Calculated properties

* Gd-substituted wurtzite Ga0.75Sc0.25N (8.33% cation-site substitution), cell and ions relaxed to zero stress, single Ga32Sc12Gd4N48 SQS cell: HSE06 on r2SCAN+rVV10 geometries (remark: this method missed its lab check; 4f levels left out) calculated energy gap (counting any defect levels) 3.5 eV
* rutile-phase TiO2 containing 1 La in place of Ti and 1 F in place of O per 8 formula units, relaxed to zero stress, lowest-energy configuration sampled, SG P1: DD-PBE0 on r2SCAN+rVV10 geometries (remark: not checked against measurements; the rutile cell is partly reconstructed) calculated energy gap 4.3 eV
* wurtzite-type GaN, (0001)-oriented film at +2% biaxial strain, lowest unconstrained polarization-switching path found for 48 formula units: HSE06 on r2SCAN+rVV10 geometries calculated energy gap (at the transition state) 2.9 eV
* La/Nb co-doped tetragonal ZrO2 (P42/nmc) with 12.5% La and 12.5% Nb on the cation sites, cell and ions relaxed to zero stress, single Zr24La4Nb4O64 SQS cell: HSE06 on r2SCAN+rVV10 geometries (remark: not checked against measurements) calculated energy gap (counting any defect levels) 4.8 eV
* (Lu,Ta)-codoped Hf0.5Zr0.5O2 in the non-polar Pbcn phase, with Lu on 3.12% and Ta on 3.12% of cation sites, cell and ions relaxed to zero stress, single Hf15Zr15LuTaO64 SQS cell: HSE06 on r2SCAN+rVV10 geometries (remark: not checked against measurements) calculated energy gap (counting any defect levels) 5.9 eV
* rutile TiO2 with 2 Ti replaced by Al and 1 by Mo in a supercell of 8 formula units, lowest-energy configuration found, zero stress, space group Imm2: DD-PBE0 on r2SCAN+rVV10 geometries (remark: not checked against measurements) calculated energy gap 3.0 eV
* orthorhombic F2O2W (#63): RPBE//rev-vdW-DF2 (remark: has imaginary modes; on a k-mesh that can miss the band edges) calculated energy gap 2.9 eV
* Ta,N-codoped monoclinic HfO2 (P21/c) with Ta on 12.5% of cation sites and N on 6.25% of anion sites, cell and ions relaxed to zero stress, single Hf28Ta4O60N4 SQS cell: HSE06 (remark: not checked against measurements) calculated energy gap (counting any defect levels) 4.7 eV